formula  system  method  remark  result
gaseous VH2  name: vanadium dihydride  G0W0@ωB97X-D3(BJ)//ωB97X-D3(BJ)  not checked against measurements  E_B of occupied level 1 (numbered from the HOMO, degenerate levels grouped) 8.6 eV; E_B of occupied level 2 (numbered from the HOMO, degenerate levels grouped) 9.2 eV; E_B of occupied level 3 (numbered from the HOMO, degenerate levels grouped) 9.4 eV; E_B of occupied level 4 (numbered from the HOMO, degenerate levels grouped) 9.6 eV; E_B of occupied level 5 (numbered from the HOMO, degenerate levels grouped) 10.5 eV; E_B of occupied level 6 (numbered from the HOMO, degenerate levels grouped) 10.8 eV
gaseous ZnH(OEt)  name: ethoxohydridozinc  G0W0@ωB97X-D3(BJ)//ωB97X-D3(BJ)  -  E_B of occupied level 1 (numbered from the HOMO, degenerate levels grouped) 9.8 eV
gaseous HfCl3(O2CH)  name: trichloro(formato)hafnium  G0W0@ωB97X-D3(BJ)//ωB97X-D3(BJ)  not checked against measurements  E_B of occupied level 1 (numbered from the HOMO, degenerate levels grouped) 11.8 eV; E_B of occupied level 2 (numbered from the HOMO, degenerate levels grouped) 12.2 eV; E_B of occupied level 3 (numbered from the HOMO, degenerate levels grouped) 12.6 eV; E_B of occupied level 4 (numbered from the HOMO, degenerate levels grouped) 12.6 eV; E_B of occupied level 5 (numbered from the HOMO, degenerate levels grouped) 12.8 eV; E_B of occupied level 6 (numbered from the HOMO, degenerate levels grouped) 13.0 eV
gaseous LuF2  name: lutetium difluoride  G0W0@ωB97X-D3(BJ)//ωB97X-D3(BJ)  not checked against measurements  E_B of occupied level 1 (numbered from the HOMO, degenerate levels grouped) 7.2 eV; E_B of occupied level 2 (numbered from the HOMO, degenerate levels grouped) 13.7 eV; E_B of occupied level 3 (numbered from the HOMO, degenerate levels grouped) 14.1 eV; E_B of occupied level 4 (numbered from the HOMO, degenerate levels grouped) 14.4 eV; E_B of occupied level 5 (numbered from the HOMO, degenerate levels grouped) 14.8 eV; E_B of occupied level 6 (numbered from the HOMO, degenerate levels grouped) 17.1 eV
gaseous Fe(dmbd)(CO)2  name: dicarbonyl(2,3-dimethylbutadiene)iron  G0W0@ωB97X-D3(BJ)//ωB97X-D3(BJ)  not checked against measurements; a ground state's spin is unsure  E_B of occupied level 1 (numbered from the HOMO, degenerate levels grouped) 7.3 eV; E_B of occupied level 2 (numbered from the HOMO, degenerate levels grouped) 7.4 eV; E_B of occupied level 3 (numbered from the HOMO, degenerate levels grouped) 7.6 eV; E_B of occupied level 4 (numbered from the HOMO, degenerate levels grouped) 8.1 eV; E_B of occupied level 5 (numbered from the HOMO, degenerate levels grouped) 8.6 eV; E_B of occupied level 6 (numbered from the HOMO, degenerate levels grouped) 8.8 eV
gaseous WSCl2  name: dichlorosulfidotungsten  G0W0@ωB97X-D3(BJ)//ωB97X-D3(BJ)  not checked against measurements; a ground state's spin is unsure  E_B of occupied level 1 (numbered from the HOMO, degenerate levels grouped) 8.5 eV; E_B of occupied level 2 (numbered from the HOMO, degenerate levels grouped) 9.7 eV; E_B of occupied level 3 (numbered from the HOMO, degenerate levels grouped) 10.8 eV; E_B of occupied level 4 (numbered from the HOMO, degenerate levels grouped) 11.2 eV; E_B of occupied level 5 (numbered from the HOMO, degenerate levels grouped) 11.3 eV; E_B of occupied level 6 (numbered from the HOMO, degenerate levels grouped) 11.8 eV
gaseous AlMe(PH3)  name: methyl(phosphine)aluminium  G0W0@ωB97X-D3(BJ)//ωB97X-D3(BJ)  -  E_B of occupied level 1 (numbered from the HOMO, degenerate levels grouped) 7.2 eV
gaseous GeBrI2  name: bromodiiodogermyl radical  G0W0@ωB97X-D3(BJ)//ωB97X-D3(BJ)  not checked against measurements  E_B of occupied level 1 (numbered from the HOMO, degenerate levels grouped) 8.7 eV; E_B of occupied level 2 (numbered from the HOMO, degenerate levels grouped) 9.9 eV; E_B of occupied level 3 (numbered from the HOMO, degenerate levels grouped) 10.2 eV; E_B of occupied level 4 (numbered from the HOMO, degenerate levels grouped) 10.5 eV; E_B of occupied level 5 (numbered from the HOMO, degenerate levels grouped) 10.7 eV; E_B of occupied level 6 (numbered from the HOMO, degenerate levels grouped) 10.8 eV
gaseous OsOCl3  name: trichlorooxoosmium  G0W0@ωB97X-D3(BJ)//ωB97X-D3(BJ)  not checked against measurements  E_B of occupied level 1 (numbered from the HOMO, degenerate levels grouped) 9.4 eV; E_B of occupied level 2 (numbered from the HOMO, degenerate levels grouped) 9.7 eV; E_B of occupied level 3 (numbered from the HOMO, degenerate levels grouped) 11.8 eV; E_B of occupied level 4 (numbered from the HOMO, degenerate levels grouped) 12.0 eV; E_B of occupied level 5 (numbered from the HOMO, degenerate levels grouped) 12.4 eV; E_B of occupied level 6 (numbered from the HOMO, degenerate levels grouped) 13.0 eV
gaseous Ga(NEtMe)3  name: tris(ethylmethylamido)gallium  G0W0@ωB97X-D3(BJ)//ωB97X-D3(BJ)  -  E_B of occupied level 1 (numbered from the HOMO, degenerate levels grouped) 7.8 eV
gaseous SiH(OMe)3  name: trimethoxysilane  G0W0@ωB97X-D3(BJ)//ωB97X-D3(BJ)  -  E_B of occupied level 1 (numbered from the HOMO, degenerate levels grouped) 11.0 eV; E_B of occupied level 2 (numbered from the HOMO, degenerate levels grouped) 11.3 eV; E_B of occupied level 3 (numbered from the HOMO, degenerate levels grouped) 11.8 eV; E_B of occupied level 4 (numbered from the HOMO, degenerate levels grouped) 12.5 eV; E_B of occupied level 5 (numbered from the HOMO, degenerate levels grouped) 13.7 eV; E_B of occupied level 6 (numbered from the HOMO, degenerate levels grouped) 15.3 eV
gaseous GaH2(hmds)  name: (bis(trimethylsilyl)amido)dihydridogallium  G0W0@ωB97X-D3(BJ)//ωB97X-D3(BJ)  -  E_B of occupied level 1 (numbered from the HOMO, degenerate levels grouped) 9.2 eV